Calculated properties

When Cs3Rb3Bi2 [P3m1, trigonal] is calculated with r2SCAN meta-GGA, the ΔHf is -0.50 eV atom⁻¹.
We ran DFT (PBEsol) on the Pt8Ge (1 1 0) surface [I4/mmm, tetragonal] (film thickness 11.7 Å) and found that its electronic density of states near the Fermi level (within about 0.2 eV) is 1.141 states/eV per atom.
We ran PET-OMat-S (machine-learned potential) on ScCo4Sn2Ge4 [I-42m] and found that its ΔHf is -0.28 eV atom⁻¹.
When Sc4Pd2CuGa [R-3m, rhombohedral] is calculated with r²SCAN+SOC, the electronic density of states near the Fermi level (within about 0.4 eV) is 0.608 states/eV per atom.
When RbMnBr3 [P63/mmc] is calculated with HISS (remark: not the ground state), the net magnetization is 1.00 μB per atom.
We ran HSE06 hybrid DFT on a neutral O interstitial (O_i) in Ag2AuGaF6 [C2/m, monoclinic] (30-atom host supercell) and found that its theoretical maximum bandgap in the neighbourhood of the Fermi energy is 1.769 eV, its theoretical energy gap between occupied and unoccupied states is 1.769 eV, its cell spin magnetic moment is 2 μB and its largest atomic spin magnetic moment is 0.755 μB.
When a two-dimensional crystal of Hf4ZrS4Se6 [Cm, monoclinic] (1L) is calculated with rVV10, the cleaving energy is 0.38 J/m2.
We ran r²SCAN+SOC on Ga-site Cd (CdGa) (12-fold site) in CaPtGa5 [P4/mmm, tetragonal] (1 out of 20) and found that its substitution energy E_sub is 0.12 eV.
When MnCo4Ge6 [I-42m, tetragonal] is calculated with HSE06 hybrid DFT, the theoretical band gap is 0.00 eV.
When the AgIn4 (1 1 0) surface [I4/m, tetragonal] (film thickness 14.6 Å) is calculated with DFT (PBEsol) (remark: doubtful: the cells may differ in a second way, such as a distortion that only some of them made, so their differences needn't come from the stated change), the workfunction is 4.05 eV.
When SbSeCl [C2/m] is calculated with DFT-LDA, the theoretical minimum direct energy gap is 1.231 eV.
When the UTi2O6 (1 1 0) surface [C2/m, monoclinic] (film thickness 3.4 Å) is calculated with HISS, the conduction band minimum below the vacuum level is 3.16 eV.
When Hf2Cu2GeSiBiSb [I212121] is calculated with DFT-LDA (remark: doubtful: it includes the strain energy of another functional's geometry), the energy of mixing ΔE_mix (reference states: Hf2Cu2GeSiSb2 and Hf2Cu2GeSiBi2, both in space group P-4m2) is 3.941 meV per atom.
When Sr2CeO4 [Pbam, orthorhombic] is calculated with DFT (PBEsol), the theoretical band gap is 2.28 eV.
We ran mBEEF on Ag-site Re (ReAg) in chalcopyrite AgInTe2 (1 out of 10) (remark: doubtful: the moment doesn't fit the electron count, so bands are partly filled on this k-mesh) and found that its theoretical energy gap between occupied and unoccupied states is 0.000 eV.
We ran DFT (PBEsol) on Al-site Pb (PbAl) in SrScPd2Al [I-4m2, tetragonal] (1 out of 5) and found that its substitution energy E_sub is 0.47 eV.
We ran DFT (PBEsol) on the Hf3TaMn4 (1 1 0) surface [P4/mmm, tetragonal] (film thickness 4.4 Å) and found that its specific surface energy is 2.33 J/m2.
When Y3Ag2Al [P4/mmm] is calculated with r2SCAN meta-GGA, the electronic density of states near the Fermi level (within about 0.2 eV) is 0.542 states/eV per atom.
We ran r2SCAN meta-GGA on delta′-Ti2N and found that its electronic density of states near the Fermi level (within about 0.4 eV) is 0.454 states/eV per atom.
We ran HISS on Ga substituting for In (site 3 of 3) in InAlSb2 [Pm] (1 in 12) and found that its theoretical maximum bandgap in the neighbourhood of the Fermi energy is 1.660 eV and its theoretical energy gap between occupied and unoccupied states is 1.660 eV.
When Pb5S4Se [I4/m] is calculated with r2SCAN meta-GGA, the theoretical maximum bandgap in the neighbourhood of the Fermi energy is 0.696 eV and the theoretical energy gap between occupied and unoccupied states is 0.696 eV.
When Ag2TeSeS [Cm, monoclinic] is calculated with PET-OMat-S (machine-learned potential), the bulk modulus B0 is 22 GPa.
When Fe-site Mn (MnFe) in Ti2FeAl3 [P6_3/mmc, hexagonal] (with 25% manganese) is calculated with DFT (PBEsol) (remark: doubtful), the lattice constant a is 5.040 Å, the c is 7.961 Å, the mean dopant-site bond length (CN = 6) is 2.493 Å and the per-atom volume change ΔV/V0 is 0.653 %.
When a neutral vacant Te site (VTe) (site 3 of 4) in Cd2HgSeTe2 [P3m1, trigonal] (relative to the pure elements, supercell of 36 atoms) is calculated with DFT (PBEsol), the formation enthalpy is 1.40 eV.